DFT results

restructured form of amorphous Al2O3 with F, recoil ejection of AlF from the surface, 1.11 nm² cell, 0 K, initial velocity along the outward normal given to the whole AlF unit, which is anchored by 3 Al-O bonds and whose Al sits 1.40 Å below the top atom by r2SCAN+rVV10 on r2SCAN geometries (remark: not checked against measurements; a learned potential made the glass) => energy cost of removing a neutral AlF group with both fragment and surface held rigid 10.99 eV
initially clean asymmetric-dimer Ge(100)-p(2×2) with HCl added to a coverage of 3.1 × 10¹⁴ cm⁻², recoil ejection of H from the surface, PKA: H with 1 H–Ge bond to the surface, depth from topmost atom: 0.52 Å, direction: outward normal, cell: 1.28 nm², temperature: 0 K by PBEsol on r2SCAN geometries (remark: the same calculation in r2SCAN missed its lab check on differences between elements' cohesive energies) => energy cost of removing a neutral hydrogen atom with all atomic positions fixed 3.15 eV
chlorinated HfO2(-111) (monoclinic) with 2.3 terminal Cl and 6.9 bridging Cl per square nanometre, recoil ejection of Cl from the surface, 50° off-normal (outward) kick at a random open azimuth on the outermost Cl atom, surface bond count 1 (Cl-Hf), 1.31 nm² surface cell at 0 K by r²SCAN (remark: not checked against measurements) => energy cost of removing a neutral chlorine atom with all atomic positions fixed 5.28 eV